Simulation summary

## adsorbate-free wurtzite-type ZnO(10-10), F atom (in ClF2; bonded to Cl) of reacted ClF3 (split into ClF2 (on O and Zn) and F (on Zn)), coverage 0.75 per nm²
r2SCAN+rVV10 results
remark: other products may be lower
bond length F-Cl: 1.79 Å
height above the adsorbate-free surface's top heavy atom: 1.8 Å